Compound, Space group, Case, Method, Remark, (0/-) level relative to the valence band maximum [eV], (0/-) level's depth below the conduction band minimum [eV]
Mg2Ga2SeS4, P-3m1, nitrogen on the selenium site (NSe), r2SCAN+rVV10 with HSE06 band edges, further charges may be stable, 0.14, 1.21